Calculated properties

r²SCAN+SOC run on Mg2TiPd9 (P4/mmm), point defect W_Ti, site fraction 1/4 (remark: doubtful: it includes the strain energy of another functional's geometry) finished: substitution energy E_sub = 2.12 eV
r²SCAN run on SiC (P3m1), point defect Te_Si (site 4 of 5), site fraction 1/20 finished: substitution energy E_sub = 7.66 eV
r²SCAN+D3(BJ)-ATM run on NbO (Pm-3m), point defect F_O, site fraction 1/12 finished: substitution energy E_sub = 1.80 eV
rVV10 run on β-InSe (P63/mmc), Si substituting for In, 1 in 16 (remark: doubtful) finished: substitution energy E_sub = 1.36 eV
LDA run on kesterite Cu2ZnGeS4 (I-4), Ca substituting for Zn, 1 in 5 (remark: doubtful: it includes the strain energy of another functional's geometry) finished: substitution energy E_sub = -1.64 eV
LDA run on Sc2C (P-3m1), point defect N_C, site fraction 1/9 (remark: doubtful: it includes the strain energy of another functional's geometry) finished: substitution energy E_sub = -3.25 eV
PBEsol run on La2Ti2SiO9 (C2/m), point defect Cd_Ti (site 1 of 2), site fraction 1/4 finished: substitution energy E_sub = 10.06 eV
PBEsol run on Ca9Sn3O2 (P-3m1), point defect Ga_Sn (site 2 of 2), site fraction 1/6 finished: substitution energy E_sub = 1.45 eV